rutile VO2 (P42/mnm) | DFT-PBEsol | energy of formation: -2.43 eV per atom [measured: formation enthalpy = -713 kJ/mol (tetragonal)]
Sr2Pt (Fm-3m, no. 225) | r2SCAN+rVV10 | energy of formation: -0.67 eV per atom
TbPdIn (P-62m, no. 189) | DFT (r2SCAN) | energy of formation: -0.92 eV per atom
In4GeS3 (I4/mmm, no. 139) | DFT (r2SCAN) | energy of formation: -0.44 eV per atom
Zr3Si (P4_2/n, no. 86) | DFT (r2SCAN) | energy of formation: -0.60 eV per atom [measured: formation enthalpy = -52 kcal/mol, or -0.564 eV/atom (single crystal, 298.15 K)]
galenobismutite (PbBi2S4) | r2SCAN+rVV10 | energy of formation: -0.52 eV per atom
Nb18Sb11Te31 (P3m1, no. 156) | r2SCAN+rVV10 | energy of formation: -0.49 eV per atom
Nd7B8C8Te2SeS2 (P1, no. 1) | r2SCAN+rVV10 | energy of formation: -0.95 eV per atom
ordered Cd0.5Zn0.5Se0.5S0.5 (Pmn2_1, no. 31) | DFT (r2SCAN) | energy of formation: -0.84 eV per atom
ZnGe2Se3 (Pmmn) | DFT (r2SCAN) | energy of formation: -0.37 eV per atom
Ti3S (P4/nmm, no. 129) | DFT-PBEsol | energy of formation: -0.71 eV per atom
Be2PN3 (Cmc21) | DFT (r2SCAN) | energy of formation: -1.16 eV per atom
blossite (Cu2V2O7) | DFT (r2SCAN) | energy of formation: -1.88 eV per atom
MgBeSi2C3 (P6_3/mmc, no. 194) | DFT (r2SCAN) | energy of formation: -0.14 eV per atom
NaSc2Zr2C3Cl2 (R-3m, no. 166) | r2SCAN+rVV10 | energy of formation: -1.41 eV per atom
CuSn2(AsO4)3 (Cc, no. 9) | DFT (r2SCAN) | energy of formation: -1.37 eV per atom
Si2H2S3 (Pnma, no. 62) | HSE06+D3 | energy of formation: -0.46 eV per atom
Ba4Bi2O (I4mm) | r2SCAN+rVV10 | energy of formation: -1.73 eV per atom
Mg4Rh2Te7 (P6_3/mmc, no. 194) | DFT (r2SCAN) | energy of formation: -0.74 eV per atom
WIr2 (Cmcm) | DFT (r2SCAN) | energy of formation: -0.31 eV per atom
LaLuSi2Se6 (R3, no. 146) | DFT (r2SCAN) | energy of formation: -1.30 eV per atom
Ta7Se2S (Cm, no. 8) | DFT (r2SCAN) | energy of formation: -0.50 eV per atom
4H-SiC (P6_3mc, no. 186) | DFT (r2SCAN) | energy of formation: -0.29 eV per atom [measured: formation enthalpy = -66.6 kJ/mol (4H)]
Bi2TeS2 (R3m, no. 160) | r2SCAN+rVV10 | energy of formation: -0.38 eV per atom
K2MgSn (P6_3/mmc, no. 194) | DFT (r2SCAN) | energy of formation: -0.24 eV per atom
Mo3Sb (Pm-3n, no. 223) | DFT-PBEsol | energy of formation: 0.07 eV per atom
Bi8W4Te2O29 (P1, no. 1) | r2SCAN+U | energy of formation: -1.71 eV per atom
Si3N4 (P6_3/m, no. 176) | DFT (r2SCAN) | energy of formation: -1.22 eV per atom [measured: Si3N4 (β, P63): formation enthalpy = -827.8 kJ/mol]
CsLa3Ir3Si10 (Cmcm, no. 63) | DFT (r2SCAN) | energy of formation: -0.76 eV per atom
GeSi2C3 (Cmc21) | DFT (r2SCAN) | energy of formation: -0.07 eV per atom
Ag3Zn (P63/mmc) | DFT (r2SCAN) | energy of formation: -0.01 eV per atom
YBiO4 (I4_1/a, no. 88) | HSE06+D3 | energy of formation: -2.12 eV per atom